Simulation summary

orthorhombic MgCoCuO4 in Imma, neutral Co monovacancy (VCo), 28-atom supercell, elemental reference states by AM05 (remark: doubtful: it includes the strain energy of another functional's geometry) → formation energy 5.14 eV
monoclinic MgCd2SeTe2 in Cm, neutral Se monovacancy (VSe) (next to 2 Cd and 2 Mg), 36-atom supercell, elemental reference states by r2SCAN+D4 → formation energy 3.67 eV
monoclinic Fe3H4O2F8 in C2/m, neutral O monovacancy (VO), 34-atom supercell, elemental reference states by r2SCAN+rVV10 (remark: not the ground state) → formation energy 3.71 eV
hexagonal Mg2NiAl3 in P63/mmc, neutral Mg monovacancy (VMg), 36-atom supercell, elemental reference states by r2SCAN+rVV10 (remark: doubtful: it includes the strain energy of another functional's geometry) → formation energy 1.48 eV